monoclinic Co3NiGeSi3 (Pm) | DFT (PBEsol) | enthalpy of formation -0.54 eV per atom
monoclinic NaFeTi3O8 (Cm) | PBE+U | cell parameter a 12.40 Å | lattice parameter b 3.842 Å | c lattice constant 6.574 Å | β (conventional cell) 107.5 °
monoclinic Ga2AlN3 (Cm), +0.75% (001) biaxial strain | MACE-MPA-0 (machine-learned potential) | V/N 11.5 Å³ per atom
Li2TaNbO6 (R3) | PBE0@PBE | computed Eg (direct) 6.166 eV
WSiO4 (F-43m), at 1.5 GPa | DFT (PBEsol) (remark: doubtful) | V/N 21.7 Å³ per atom
monoclinic Mo3ReS4Te4 (Pm) | r2SCAN+D3(BJ) | enthalpy of formation -0.49 eV per atom
tetragonal Ti4Cu5Ni (P4/mmm) | optB88-vdW (remark: doubtful: it includes the strain energy of another functional's geometry) | enthalpy of formation -0.04 eV per atom
tetragonal Cd2HfZrO6 (I4/m) | DFT (PBE) | density ρ 7.428 g/cm³ | mean nearest-neighbour distance 2.143 Å | cell parameter a 5.699 Å | c lattice constant 8.129 Å | ⟨dNN⟩ (Zr site, 6-fold coordination) 2.098 Å